Computed values

RPBE//r2SCAN+rVV10 gives the H-covered 4H-SiC(000-1) face (H:C = 1:1 in the top layer) after 6.1 H per nm² are replaced by Cl (A = 0.98 nm² per surface cell) (remark: on the hexagonally stacked one of this polytype's two terraces; r2SCAN+rVV10 missed its lab check on level shifts) a shift of the vacuum level from the unmodified surface (against the potential deep in the slab) of 1.88 eV.